Compound	System	Theory	Remark	Result
hydroxylated wurtzite ZnO(0001), with 5.6 bridging OH per nm²	ordered monolayer of the aminosilane C16H37NSi (O-H* + R-SiMe2(NMe2) → O-SiMe2R* + HNMe2, R = dodecyl), 2.22 molecules/nm², 2 per cell	rev-vdW-DF2	the polar slab has an unscreened field	number of tail bonds in the gauche conformation 0 per cell; average number of bonds to the surface 1 per molecule; mean molecule–substrate silicon–oxygen bond distance 1.65 Å
bare NiAl(110)	ordered monolayer of the phosphonic acid C11H23O3P (R-PO(OH)2 → RPO3H* + ½ H2, R = undec-10-enyl), 3.46 molecules per nm², 2 per cell	rev-vdW-DF2	-	number of tail bonds in the gauche conformation 0 per cell; average number of bonds to the surface 2 per molecule; mean molecule–substrate oxygen–aluminum bond distance 1.90 Å
clean Rh(111)	ordered monolayer of the phosphonic acid C10H6F17O3P (R-PO(OH)2 → RPO3* + H2, R = 1H,1H,2H,2H-perfluorodecyl), 2.3 molecules/nm², 1 per cell	rev-vdW-DF2	-	number of tail bonds in the gauche conformation 0 per cell; average number of bonds to the surface 3 per molecule; mean molecule–substrate oxygen–rhodium bond distance 2.06 Å
bare (10-10) surface of AlN	ordered monolayer of the phosphonic acid C12H27O3P (R-PO(OH)2 → RPO3H* + H*, R = dodecyl, H* on a surface anion), 4.32 molecules/nm², 2 per cell	rev-vdW-DF2	protons moved, so the layer isn't quite the equation's product; the molecules pull a cation off the surface, and may etch it	number of tail bonds in the gauche conformation 0 per cell; average number of bonds to the surface 3 per molecule; mean molecule–substrate oxygen–aluminum bond distance 1.84 Å
bare La2O3(0001) in its hexagonal polymorph	ordered monolayer of the alcohol C4H10O (R-OH → RO* + H*, R = butyl, H* on a surface anion), 4.99 molecules/nm², 2 per cell	rev-vdW-DF2	includes a rearrangement of the surface	number of tail bonds in the gauche conformation 0 per cell; average number of bonds to the surface 3 per molecule; mean molecule–substrate oxygen–lanthanum bond distance 2.64 Å
adsorbate-free monoclinic ZrO2(001) surface	ordered monolayer of the phosphonic acid C18H39O3P (R-PO(OH)2 → RPO3H* + H*, R = octadecyl, H* on a surface anion), 2.48 molecules/nm², 2 per cell	rev-vdW-DF2	protons moved, so the layer isn't quite the equation's product; includes a rearrangement of the surface	number of tail bonds in the gauche conformation 0 per cell; average number of bonds to the surface 4.5 per molecule; mean molecule–substrate oxygen–zirconium bond distance 2.30 Å
clean Al(111)	ordered monolayer of the carboxylic acid C13H23F3O2 (R-COOH → RCOO* + ½ H2, R = 12,12,12-trifluorododecyl), 4.84 molecules/nm², 1 per cell	rev-vdW-DF2	-	number of tail bonds in the gauche conformation 0 per cell; average number of bonds to the surface 2 per molecule; mean molecule–substrate oxygen–aluminum bond distance 1.93 Å
bare GaN(10-10)	ordered monolayer of the thiol C11H25NS (R-SH → RS* + H*, R = 11-aminoundecyl, H* on a surface anion), 2.43 molecules per nm², 2 per cell	rev-vdW-DF2	-	number of tail bonds in the gauche conformation 0 per cell; average number of bonds to the surface 1.5 per molecule; mean molecule–substrate sulfur–gallium bond distance 2.42 Å
clean W(110)	ordered monolayer of the sulfonic acid C18H38O3S (R-SO3H → RSO3* + ½ H2, R = octadecyl), 3.54 molecules/nm², 1 per cell	rev-vdW-DF2	-	number of tail bonds in the gauche conformation 0 per cell; average number of bonds to the surface 3 per molecule; mean molecule–substrate oxygen–tungsten bond distance 2.26 Å
clean Ta(110)	ordered monolayer of the phosphonic acid C18H39O3P (R-PO(OH)2 → RPO3* + H2, R = octadecyl), 4.35 molecules/nm², 1 per cell	rev-vdW-DF2	-	number of tail bonds in the gauche conformation 0 per cell; average number of bonds to the surface 3 per molecule; mean molecule–substrate oxygen–tantalum bond distance 2.06 Å
bare WC(0001), ending in W	ordered monolayer of the phosphonic acid C8H19O3P (R-PO(OH)2 → RPO3H* + ½ H2, R = octyl), 3.42 molecules per nm², 1 per cell	rev-vdW-DF2	-	number of tail bonds in the gauche conformation 0 per cell; average number of bonds to the surface 3 per molecule; mean molecule–substrate oxygen–tungsten bond distance 2.28 Å
H-terminated diamond(111), with one H on each top C atom	ordered monolayer of the alkene C10H20 (C-H* + R-CH=CH2 → C-CH2CH2R*, R = octyl), 3.65 molecules/nm², 1 per cell	rev-vdW-DF2	-	number of tail bonds in the gauche conformation 0 per cell; average number of bonds to the surface 1 per molecule; bond length from the molecule's C to the surface's C 1.58 Å
bare Au(111)	ordered monolayer of the phosphonic acid C11H25O3P (R-PO(OH)2 → RPO3H* + ½ H2, R = undecyl), 3.43 molecules per nm², 1 per cell	rev-vdW-DF2	without the herringbone reconstruction	number of tail bonds in the gauche conformation 0 per cell; average number of bonds to the surface 2 per molecule; mean molecule–substrate oxygen–gold bond distance 2.28 Å
bare Ru(10-10)	ordered monolayer of the thiol C8H18S (R-SH → RS* + ½ H2, R = octyl), 4.36 molecules per nm², 1 per cell	rev-vdW-DF2	-	number of tail bonds in the gauche conformation 0 per cell; average number of bonds to the surface 2 per molecule; mean molecule–substrate sulfur–ruthenium bond distance 2.34 Å
clean Pt(111)	ordered monolayer of the phosphonic acid C12H27O3P (R-PO(OH)2 → RPO3H* + ½ H2, R = dodecyl), 4.28 molecules/nm², 2 per cell	rev-vdW-DF2	-	number of tail bonds in the gauche conformation 0 per cell; average number of bonds to the surface 2 per molecule; mean molecule–substrate oxygen–platinum bond distance 2.19 Å
clean θ-TaN(0001) slab terminated in Ta	ordered monolayer of the carboxylic acid C9H18O2 (R-COOH → RCOO* + ½ H2, R = octyl), 3.84 molecules/nm², 2 per cell	rev-vdW-DF2	a carboxylate has bent over, and binds through its carbon too	number of tail bonds in the gauche conformation 0 per cell; average number of bonds to the surface 9 per molecule; mean molecule–substrate oxygen–tantalum bond distance 2.28 Å; mean molecule–substrate carbon–tantalum bond distance 2.47 Å